First-principles data

With binary-encounter-Bethe (BEB) theory on G0W0 levels//ωB97X-D3(BJ), we obtain for gaseous WFCl5 (name: pentachlorofluorotungsten) (remark: not checked against measurements) a peak total electron-impact ionization cross section of 22.3 Å² and an electron energy at the peak of the ionization cross section of 74 eV.
Calculations on As substituting for O in tausonite (SrTiO$_3$) (chemical potentials referenced to the elemental phases) with rev-vdW-DF2 with HSE06 band edges (remark: not checked against measurements) yield a formation energy with Fermi level in mid gap of 5.30 eV and a most stable charge with Fermi level in mid gap of 5 e.
Calculations on a Zr atom (in C6H18N3Zr; bonded to 3 N, and to 2 O of the surface) of the adsorbed product of the step O-H* + Zr(NMe2)4 → O-Zr(NMe2)3* + HNMe2 on hydroxylated monoclinic HfO2(-111), with 2.3 terminal OH, 2.3 bridging OH and 2.3 H2O per nm² (coverage 0.76 per nm²) with r2SCAN on r2SCAN+rVV10 geometries (remark: the product may have lower forms) yield a Bader charge of Zr (ground state) of 2.46 e, a Bader charge of Zr (with the core hole, counting its charge) of 2.38 e and an adsorbate's gain of Bader electrons with the core hole (which overstates the charge transfer) of 0.31.
With HSE06 ΔSCF on r2SCAN+rVV10 geometries, we obtain for an N atom (in C6H17HfN2S; bonded to 2 C and Hf; one of 2 alike) of the adsorbed product of the step O-Hf(NEtMe)3* + H2S → O-Hf(NEtMe)2(SH)* + HNEtMe (earlier: Hf(NEtMe)4 binds at O-H and loses NEtMe as HNEtMe) on α-cristobalite SiO$_2$(101) slab with single (Q3) silanols at a coverage of 4.9 nm⁻² (at a coverage of 0.61/nm²) (remark: its lab check passed, but had no case like this; the product may have lower forms) a core-level N 1s binding energy (from the vacuum level of the adsorbate-free surface, calibrated to one measured line) of 402.80 eV.